DFT results

Task: estimate the DD-RSH-CAM result for a substitutional Pd impurity at the Nb site (PdNb) in ferroelectric LiNbO3 (R3c, rhombohedral) (remark: a further charge may be stable; the carriers may be the host's own; a charge may not be stable).
Answer: highest stable charge 5 e

Task: estimate the r2SCAN with semicore states result for amorphous InGaO_x (In/Ga = 1/2) (defect-free) (remark: such values missed their lab check, which had only other elements; a learned potential made the glass).
Answer: mean size of the quadrupole coupling C_Q of ¹¹⁵In (mean over 8 quenched samples) 238 MHz, mean size of the quadrupole coupling C_Q of ¹¹⁵In (lowest of 8 quenched samples) 224 MHz, mean size of the quadrupole coupling C_Q of ¹¹⁵In (highest of 8 quenched samples) 259 MHz and scatter (1σ) of the mean size of the quadrupole coupling C_Q of ¹¹⁵In (over 8 quenched samples) 12 MHz

Task: estimate the DFT (r2SCAN) result for a Si vacancy with added H near the interface of HfO2 on Si(001) (3.1 Å below the upper HfO2/Si(001) interface (interface 1), in the Si) (remark: one site in one model; not checked against measurements).
Answer: binding energy (positive if bound) relative to a free H atom (charge -1 before and after) 3.14 eV and binding energy (positive if bound) relative to a free H atom (charge -2 before and after) 2.78 eV

Task: estimate the RPBE on r2SCAN geometries result for vacancy-mediated migration of Os in TiC (Fm-3m, cubic) (C-site substitutional–vacancy pair, vacancy also on the C site) (remark: not checked against measurements).
Answer: solute-vacancy binding energy (positive if they attract) 0.70 eV

Q: What does RPBE on r2SCAN geometries give for migration of the Cr interstitial in Nb4N3 (I4/mmm, tetragonal) (remark: not checked against measurements)?
A: The migration barrier (in all three dimensions) is 2.37 eV and the solution energy at the highest saddle (against bulk Cr) is 7.25 eV.

Task: estimate the r2SCAN molecular dynamics result for the recoil ejection of Mo from the surface of bare Mo(100) (kick 25° from the outward normal at a random open azimuth to the Mo atom, which has 9 Mo-Mo bonds to the surface and is outermost, 0.79 nm² cell at 0 K, one trajectory after a recoil of 8.699 eV).
Answer: magnetic moment within the Mo's atomic spheres (at 14.05 fs) 0.00 μB, magnetic moment within the Mo's atomic spheres (at 30.96 fs) 3.30 μB, magnetic moment within the Mo's atomic spheres (at 46.84 fs) 3.76 μB, magnetic moment within the Mo's atomic spheres (at 67.02 fs) 4.07 μB, magnetic moment within the Mo's atomic spheres (at 88.89 fs) 4.25 μB and magnetic moment within the Mo's atomic spheres (at 115.78 fs) 4.36 μB

Task: estimate the B3LYP-D4/C-PCM result for the first TS for hydrolysing the In-P bond of the In(OH)2(H2O)-PH2 cluster, a model of InP, in acid with H3O⁺ in water (2 further explicit waters, etchant at 1 mol/L, hydrolysis; at this point: 3 H transfers).
Answer: In-P distance (bond to the leaving group) 2.525 Å and magnitude of the imaginary frequency 1142 cm-1

Q: What does PBEsol on rescaled r2SCAN geometries give for TaN (Fm-3m, cubic) (remark: not checked against measurements)?
A: The bulk ballistic conductance per area at 300 K (along [011]) is 1.67 ×10¹⁵ S/m².